Calculated properties

Formula; Symmetry; Case; Functional; Remark; Result
Ir5LiAl4; P4/mmm; constrained to the Ir5ZnAl4 lattice; DFT (LDA); -; density of states N(E) averaged over approximately EF ± 0.2 eV 0.291 states/eV per atom
MoCo2; Immm; -; BLYP; -; "density of states N(E) averaged over approximately EF ± 0.2 eV 1.346 states/eV per atom; average band velocity magnitude at EF 2.729 10⁵ m/s; spin polarization ratio near the Fermi energy -35.18 %; largest atomic spin magnetic moment 0.584 μ_B"
La4Cd3Ga; R-3m; constrained to the La4Zn3Ga lattice; DFT-PBEsol; -; density of states N(E) averaged over approximately EF ± 0.2 eV 1.083 states/eV per atom
nitinol; Pnma; constrained to the TiIr lattice; DFT-PBEsol; doubtful: the average over energy may be far from the value at the Fermi level itself, and can even change the other way; density of states N(E) averaged over approximately EF ± 0.2 eV 1.008 states/eV per atom
MAX-phase Mo2GaC; -; +2% equibiaxial strain in (0001), other strain components zero; LDA (VWN); -; density of states N(E) averaged over approximately EF ± 0.2 eV 0.610 states/eV per atom
Cu8Co; I4/mmm; constrained to the Cu8Al lattice; vdW-DF-cx; -; "density of states N(E) averaged over approximately EF ± 0.2 eV 0.736 states/eV per atom; spin polarization ratio near the Fermi energy -59.76 %; largest atomic spin magnetic moment 1.239 μ_B"
LaLiZn2Al; Imm2; constrained to the LaPdZn2Al lattice; DFT (LDA); -; density of states N(E) averaged over approximately EF ± 0.2 eV 0.899 states/eV per atom
Co2AlGe2; P-3m1; under biaxial strain of -2% in the (0001) plane; DFT-r2SCAN; -; "density of states N(E) averaged over approximately EF ± 0.2 eV 0.326 states/eV per atom; strain energy per atom 8.558 meV per atom; avg. in-plane stress (+ = tension) -5.543 GPa"
Ti3NiRh2; P4/mmm; -; DFT (LDA); -; density of states N(E) averaged over approximately EF ± 0.2 eV 1.250 states/eV per atom
In4NSb3; R3m; -; DFT-r2SCAN; -; density of states N(E) averaged over approximately EF ± 0.2 eV 0.154 states/eV per atom
NbAuLi; Cmme; at 12 GPa; BLYP; -; density of states N(E) averaged over approximately EF ± 0.2 eV 0.629 states/eV per atom
ordered Ba0.5Sr0.5PtGe3; Amm2; uniaxial [001] strain of -1.5%; DFT-PBEsol; -; "density of states N(E) averaged over approximately EF ± 0.2 eV 0.321 states/eV per atom; strain energy per atom 1.514 meV per atom; stress along the uniaxial loading direction (positive for tension) -1.600 GPa"
RuNiCu; P4mm; -; HISS; -; "density of states N(E) averaged over approximately EF ± 0.2 eV 0.377 states/eV per atom; spin polarization ratio near the Fermi energy -38.78 %; largest atomic spin magnetic moment 2.132 μ_B"
VWIrNi; Pmmm; -; DFT-PBEsol; -; "density of states N(E) averaged over approximately EF ± 0.2 eV 0.588 states/eV per atom; average band velocity magnitude at EF 4.702 10⁵ m/s; GH 140.6 GPa; Hill Young's modulus EH 364.0 GPa; orientationally averaged unscreened plasma frequency 5.660 eV; direction-averaged resistivity scaling figure of merit (ρ0λ) 8.784 10⁻¹⁶ Ω m²"
Ta4NbCN4; P3m1; -; DFT-PBEsol; -; "density of states N(E) averaged over approximately EF ± 0.2 eV 0.302 states/eV per atom; GH 234.8 GPa; Hill Young's modulus EH 574.2 GPa; elastic tensor component C11 639.0 GPa; elastic tensor component C12 205.9 GPa; elastic tensor component C13 145.1 GPa"
Mo2Ge; P-3m1; -; vdW-DF2; -; "density of states N(E) averaged over approximately EF ± 0.2 eV 0.884 states/eV per atom; average band velocity magnitude at EF 5.097 10⁵ m/s"